crystal, space group, system, theory, remark, result, experiment
Si, "P21/m, #11", "neutral lattice vacancy (V_Si) (site 3 of 9), 36-atom supercell", HISS, "doubtful: the cell, or its vacuum, may be too small for this result", calculated widest gap near the Fermi level 1.421 eV; calculated gap between filled and empty levels 1.421 eV, "undoped Si (adamantine, Fd-3m): band gap = 1.12 eV (300 K)"
CuPd8, -, "film, in (110) orientation,, thickness ≈ 12 Å, indexed as {100} in the underlying cubic cell, Au substituted for the outermost Pd", LDA, -, density of states within about 0.2 eV of the Fermi level 1.120 states/eV per atom, -